Simulation summary

Within DD-r2SCAN, a Cl atom occupying an O lattice site adjacent to an Al vacancy (ClO–VAl) in sapphire (Al2O3) (most stable configuration of each charge state) (remark: not checked against measurements) is found to have a (-/2-) double acceptor level above the valence band of 3.19 eV, a pressure coefficient of the (-1/-2) transition level relative to the valence band maximum of 8 meV/GPa and a pressure coefficient of EC − ε(-1/-2) of 42 meV/GPa. Within rev-vdW-DF2, the step in which adsorbed CHCCCHO and adsorbed O react to give adsorbed CHCCCO and adsorbed OH on Ir(100) is found to have a r(C···H) of the scissile bond in the transition structure of 1.46 Å, a length of the forming H-O bond in the transition state of 1.14 Å, a magnitude of the imaginary frequency at the transition state in the rigid-slab approximation of 934 cm⁻¹, a net QTAIM charge on the adsorbate in the transition state of -0.97 e and a ZPE correction to Ea,fwd of -0.16 eV. Within r2SCAN molecular dynamics, one impact of a neutral 50 eV Ar atom on partially F-substituted H–Si(111), one H per top Si atom before 5.2 H→F exchanges per nm² (incident along the surface normal, aim point 0.1 Å from the topmost Si, trajectory 0.10 Å from H (1.5 Å above the top) and 0.10 Å from a top Si, T = 0 K, depth measured down from the topmost host atom (negative above)) (remark: one trajectory, not a mean) is found to have an instantaneous projectile kinetic energy (t = 23.8 fs) of 21.78 eV, an instantaneous projectile kinetic energy (t = 31.4 fs) of 7.51 eV, an instantaneous projectile kinetic energy (t = 107 fs) of 0.40 eV, an instantaneous projectile kinetic energy (t = 224 fs) of 0.88 eV, an instantaneous projectile kinetic energy (t = 290 fs) of 2.14 eV and an instantaneous projectile kinetic energy (t = 345.5 fs) of 2.33 eV. Within PBEsol on HSE06 geometries, a Hf atom occupying a Si lattice site adjacent to a Na interstitial (Hf_Si–Na_i) in quartz (SiO2) (space group P3221) (charge 0, spin 1/2, about C1 symmetry, nucleus: O with 2 Si at 1.62 to 1.63 Å, 3.39 Å from the atom with the most spin) (remark: this charge is never the stable one) is found to have a ¹⁷O Fermi contact term of -25.5 MHz, a ¹⁷O anisotropic HFCC A_aniso (A∥ = A_iso + 2A_aniso) of -1.47 MHz, an oxygen-17 quadrupole coupling constant (QCC) of -5.20 MHz and a spin-up minus spin-down electron count in the atom's Voronoi cell of 0.030 electrons. The open ledge with line direction [11-2] on the (111)-oriented surface of Ni (space group Fm-3m) (single-layer height, without reconstruction) was studied in RPBE on rescaled PBEsol geometries (remark: the same calculation in r2SCAN+rVV10 missed its lab check), where its ratio of this step's formation energy per length to that of the close-packed B-type step with a triangular microfacet equals 1.21 and its isolated-ledge energy per unit length extrapolated from vicinal surfaces with 4.9–12.2 Å wide terraces equals 156.8 meV/Å. Within LAK on r2SCAN geometries, an O atom (bonded to 3 In; 3.68 Å from the defect) at interstitial H (charge -1; as a hydroxyl; nearest metals In at 2.6 Å, In at 2.7 Å, In at 2.7 Å, In at 2.9 Å and In at 3.5 Å) in amorphous-phase In2O3 (remark: such values missed their lab check; a learned potential made the glass; it may ionize in a larger cell; metals trap two of the electrons, and in HSE06 such forms are almost never as stable as charge +1; includes a lasting rearrangement of the glass) is found to have a ¹⁷O quadrupolar coupling constant C_Q of 4.53 MHz. the SiH2Cl2* → SiHCl2* + H* step on IrSi(011) with Si termination, axes b < a < c, and 10.2 F per nm² preadsorbed (slab area 1.57 × 10⁻¹⁴ cm² per cell) was studied in optB88-vdW//rev-vdW-DF2 (remark: the same calculation in rev-vdW-DF2 missed its lab check on clean surfaces' barriers; the layer has a lower arrangement that the search missed; the surface itself rearranges; counts from the reactant's rearranged layer; the search may have missed a lower arrangement of the layer; may include a further rebuilding of the surface), where its ETS relative to the gas-phase reactant equals 0.33 eV. Within HSE06 on r2SCAN+rVV10 geometries, substitutional La_Hf defect at the (010) 180° domain wall of Pca2_1 HfO2 (with the tetragonal pattern reversed and the polar layers in register, which is locally Pbca, at +1% biaxial strain across the polar axis, charge -1, defect at (0, 0, 0) of the non-polar parent's cell, one defect per 53 Å² of wall, wall moving with oxygen crossing the cation plane) (remark: not checked against measurements; uncorrected for its images' field, which can attract the wall) is found to have a domain-wall step barrier through the defect, easier direction of 0.978 eV, a harder-direction activation barrier for a domain-wall step across the defect of 1.032 eV, a ΔE_barrier for the DW to pass the defect, overall, easier direction of 1.064 eV and a largest overall uphill energy for the domain wall to get past the defect, harder of the two directions of 1.148 eV.